First-principles data

reaction Ru(cymene)(chd)* → Ru(cyclo[CH2CHCHCHCHCH])(cymene)* + H* on Ru(0001) precovered with 5.0 H per nm², 1.59 nm² cell, chd: 1,3-cyclohexadiene, cymene: p-cymene by rev-vdW-DF2 (remark: the search may have missed a lower arrangement of the layer) => carbon-hydrogen distance in the activated complex (bond being broken) 1.54 Å, magnitude of the imaginary frequency at the transition state in the rigid-slab approximation 899 cm⁻¹, net Bader charge of the adsorbate at the transition state 0.04 e, zero-point energy contribution to the forward activation barrier -0.11 eV
TiBr3 adsorbed on Al-terminated γ-TiAl(110) by rev-vdW-DF2 => ΔE_ZPE upon adsorption 0.02 eV, Bader net charge Q_ads -0.94 e, ΔΦ (after minus before adsorption) at one adsorbate per 1.37 nm² 0.32 eV, highest harmonic vibrational frequency of the adsorbate 273 cm⁻¹
TiSi2 [Cmcm], unsupported 0.53-nm-thick nanosheet with (001) faces, made, 3 monolayers by PBEsol on rescaled r2SCAN geometries (remark: not checked against measurements) => excess energy with respect to bulk at 0 K 0.640 eV atom⁻¹, surface excess energy based on nominal area at 0 K 1.96 J/m^2
c-BN, interstitial H atom (H_i), charge state +1, free-carrier scattering neglected, defect concentration 1 × 10²⁰ cm⁻³ by HSE06 (partly with r2SCAN force constants) + T-matrix and Boltzmann transport (remark: the same calculation in r2SCAN missed its lab check on dopants that give free carriers; the defect's scattering is probably a little low; from a small supercell, whose images affect the defect strongly; rough, as an atom is too loosely held to be harmonic) => mean defect-induced phonon scattering rate at 3 THz 0.27 ns⁻¹, mean defect-induced phonon scattering rate at 4 THz 1.0 ns⁻¹, mean defect-induced phonon scattering rate at 6 THz 12 ns⁻¹, mean defect-induced phonon scattering rate at 8 THz 170 ns⁻¹, mean defect-induced phonon scattering rate at 12 THz 97 ns⁻¹, mean defect-induced phonon scattering rate at 16 THz 50 ns⁻¹
gas-phase adduct of Pt(CH3)2(CO) with HCl preceding oxidative addition to form PtH(CH3)2Cl(CO), multiplicity = 1 by ωB97M-V//ωB97X-D3(BJ) (remark: not checked against measurements) => ΔH_298 with respect to the isolated reactants -43.5 kJ mol⁻¹
alpha-quartz SiO2 [P3221], Pd at the Si position (Pd_Si), each chemical potential set to the energy per atom of the pure element by DFT-HSE06 (remark: a hybrid suits this metal reservoir poorly; not checked against measurements) => formation energy at the VBM for charge state -3 27.15 eV, formation energy at the VBM for charge state -4 34.71 eV
NiSi [Pnma], MnP prototype, lattice parameters b < a < c, [010] compression with the remaining stresses relaxed to zero by DFT-r2SCAN => minimum Ni–Ni distance at maximum stress among atoms that are neighbors in the unstrained crystal 2.68 Å, maximum Ni-Ni distance at maximum stress among pairs that are neighbors at zero strain 2.69 Å, minimum Ni–Si distance at maximum stress among atoms that are neighbors in the unstrained crystal 2.27 Å, maximum Ni–Si bond length at peak stress (bonds as defined in the unstrained crystal) 2.38 Å, minimum Si–Si distance at maximum stress among atoms that are neighbors in the unstrained crystal 2.61 Å, maximum Si-Si distance at maximum stress among pairs that are neighbors at zero strain 2.61 Å
a-WO3 surface (4.1 OH nm⁻²) representing the native oxide of tungsten, reaction Ru(tmm)(CO)3 → Ru(tmm)(CO)2* + CO (Ru(tmm)(CO)3 = tricarbonyl(trimethylenemethane)ruthenium) at a full inhibitor layer of acetic acid (bound by AcOH + OH* → C2H3O2* + H2O; 3.4 per nm²), less one molecule per cell,, surface cell area 1.46 nm² by r2SCAN+rVV10 (remark: not checked against measurements; one patch of a glass that a learned potential made) => reaction energy from the separated reactants to the adsorbed products 0.65 eV
wurtzite ZnO, Si–vacancy defect pair (Si_Zn–Vac_Zn), charge 0, atom: O with 1 Si at 1.67 Å and 3 Zn at 2.10 to 2.19 Å, 1.7 Å from the defect by HSE06 ΔSCF on r2SCAN geometries (remark: such values missed their lab check) => O 1s core-level binding energy shift from the defect-free crystal 1.44 eV
Ge-I, substitutional Ti (Ti_Ge), 0 charge state, lattice parameters fixed at experimental values by DFT-r2SCAN => average net Bader charge of 4 germanium atoms at a distance of 2.5 Å from the defect centre -0.35 e, average net Bader charge of 11 germanium atoms at a distance of 4.0 Å from the defect centre 0.00 e
P at the Cu(111)/bcc Ta(110) coincidence interface, substituting on the most open Cu site, one solute atom per 0.78 nm², matched at 14:10 surface cells, rotated by 10.2°, Ta strained by 3.1% and -2.7% by DFT-r2SCAN (remark: not checked against measurements; an idealized interface, with no sites tried inside the Ta) => solute binding energy relative to a substitutional site in bulk Cu, negative if bound -0.78 eV
Si(001)–Si3N4 interface, Si atom (bonded to 3 N at 1.69 to 1.78 Å and 1 Si at 2.31 Å; 2.5 Å from the defect's centre; 1.2 Å into the amorphous Si3N4 from the interface) at an N vacancy (charge -1; 3.3 Å into the amorphous Si3N4 from the interface) in a stack by HSE06 ΔSCF (remark: atoms' shifts narrowly missed their lab check; one small model of the interface; the frozen core made Si's shifts 12% too large in test molecules; includes this model's interface dipole) => BE(Si 2p) − mean BE(Si 2p inside defect-free Si) 0.88 eV
amorphous Al2O3 with 7.2 OH/nm², C6H6 adsorbed, surface cell area 1.11 nm² by HSE06-D3(BJ)//r2SCAN+rVV10 (remark: not checked against measurements; includes a surface proton's move; one patch of a glass that a learned potential made; the slab has a lower form) => energy change on adsorption of the intact molecule (negative if bound) -0.81 eV
β-Si3N4(0001) with mixed OH/NH termination (6.0 and 6.0 groups per nm², respectively), reaction C4H12NOSi* + H* → C4H13NOSi at a full inhibitor layer of bis(dimethylamino)dimethylsilane (bound by SiMe2(NMe2)2 + H* → SiC4H12N* + C2H7N; 2.0 per nm²), surface cell area 1.50 nm² by ωB97M-V//r2SCAN+rVV10 (remark: r2SCAN+rVV10 missed its lab check on layers' densities and losses; the products lie above the transition state; the slab has a lower form) => activation energy Ea 2.73 eV
Ga dangling bond (backed by three As) with added OH near the interface of Al2O3 on In0.5Ga0.5As(110), interface 2: lower (110) face of In0.5Ga0.5As abutting Al2O3, 0.8 Å into In0.5Ga0.5As by DFT-HSE06 (remark: one site in one model; the site was built around H, so may be tight; a lower structure may be missing; the passivant also bonds to other atoms; includes a wider rearrangement of the stack; not checked against measurements) => passivation reaction energy (negative if exothermic) exchanging atoms with O2 molecules and H2 molecules (Fermi level at mid-gap of In0.5Ga0.5As) -3.88 eV, passivation reaction energy (negative if exothermic) from H2O, releasing 1/2 H2 (Fermi level at mid-gap of In0.5Ga0.5As) -1.26 eV
AlHCl2 on Co(0001) by r2SCAN+rVV10//rev-vdW-DF2 (remark: the same calculation in rev-vdW-DF2 missed its lab check on binding energies; a bond is so stretched that an adsorbate may be little more than its pieces; some starts fell apart, so it may be short-lived) => G_ads (harmonic), 10 Pa, 200 °C -0.85 eV, G_ads (harmonic), 10 Pa, 300 °C -0.60 eV, G_ads (harmonic), 10 Pa, 400 °C -0.36 eV
wurtzite AlN [P63mc], native N interstitial (N_i), charge -2, spin 1/2, about Cs symmetry, nucleus: Al with 5 N at 1.92 to 2.06 Å, 1.97 Å from the atom with the most spin by r2SCAN on HSE06 geometries (remark: this charge is never the stable one; the isotropic part lacks core polarization) => isotropic hyperfine parameter a for ²⁷Al 9.06 MHz, ²⁷Al dipolar hyperfine coupling b (A∥ = a_iso + 2b) 4.81 MHz
phosphosilicate glass (PSG) with P:Si = 1:8 (Si32P4O74 model), reaction Si-O + H2 → Si-H + H-O of one molecule with one Si-O bond, single site picked for low TS energy, d(Si–O) = 1.63 Å, attacked Si coordination 4 O, leaving O coordination 2 Si, ∠Si–O–Si = 132°, results for the product by r2SCAN+rVV10 (remark: the glass is a bond-switching model) => attacked-Si Bader charge 3.13 e, atoms-in-molecules (AIM) net charge of the leaving oxygen -1.45 e, atoms-in-molecules (AIM) net charge of the molecule's attacking hydrogen -0.66 e, AIM charge on the hydrogen atom being transferred 0.66 e
fluorinated rutile SnO2(110), with 9.3 F per nm², reaction SnCl3* + F* + HCl(g) → SnCl4* + HF(g) at a top Sn atom (originally bonded to 5 O and 1 F), 1.29 nm² cell by rev-vdW-DF2//r2SCAN+rVV10 (remark: not checked against measurements; a state may be metastable; sensitive to the slab's thickness; the last uptake includes an O atom's return to its site) => reaction energy of ligand uptake 0.53 eV
GeTe [R3m], cleavage along the (11-20) plane, polar rhombohedral structure, cut between atomic planes 2.09 Å apart, with Ge and Te outermost on both sides by HSE06 on r2SCAN geometries (remark: not checked against measurements) => ideal work of separation to form two surfaces relaxed with (1×1) periodicity 0.679 J/m^2
hydroxylated m-HfO2(001) at a bridging OH coverage of 7.6 nm⁻², surface Hf atom (bonded to 6 O, and to N of the adsorbate; 0.9 Å below the adsorbate-free surface's top heavy atom) beside the adsorbed product of the step O-H* + O-Hf(NEtMe)3* → (O)2Hf(NEtMe)2* + HNEtMe (earlier: Hf(NEtMe)4 binds at O-H and loses NEtMe as HNEtMe), surface coverage 0.95 nm⁻² by HSE06 ΔSCF on r2SCAN+rVV10 geometries (remark: its lab check passed, but had no case like this; the product may have lower forms; less sure for a transition metal in a compound) => hafnium 4f7/2 core-electron binding energy shift (ΔCEBE) from the same level in the substrate -0.04 eV
Si-terminated TiSi(210) (lattice constants b < c < a) with adsorbed SiBr4 by detailed balance with unit sticking on r2SCAN+rVV10//rev-vdW-DF2 (remark: the same calculation in rev-vdW-DF2 missed its lab check on binding energies) => log10 of the rate constant for desorption in s⁻¹ at 200 °C 9.0, log10 of the rate constant for desorption in s⁻¹ at 300 °C 10.2, log10 of the rate constant for desorption in s⁻¹ at 400 °C 11.1
amorphous In-Ga-Zn oxide (In:Ga:Zn = 1:3:2), O atom (bonded to 2 Ga and 1 Zn at 1.85 to 1.98 Å), defect-free, quenched sample 3 by DFT-r2SCAN (remark: such values missed their lab check; a learned potential made the glass) => electric quadrupole coupling constant C_Q of the O-17 nucleus 4.96 MHz, ηQ 0.57
CaPdCd2 [Pnma], r2SCAN structure, axes c < a < b by PBEsol + Boltzmann transport with a constant relaxation time (remark: the same calculation in r2SCAN missed its lab check on Hall coefficients for a constant mean free path; the mean Hall coefficient's sign depends on the scattering that is assumed) => low-field Hall coefficient R0 for H ∥ a at T = 295 K -2.56 ×10⁻¹⁰ m³/C, ordinary low-field Hall coefficient RH for B ∥ b at 295 K (negative for electrons) -1.38 ×10⁻¹⁰ m³/C, ordinary weak-field Hall coefficient at 295 K with the field along the c axis (negative for electron-like carriers) 2.53 ×10⁻¹⁰ m³/C, ordinary RH at 295 K (low-field limit, directional average, negative if electron-like) -0.469 ×10⁻¹⁰ m³/C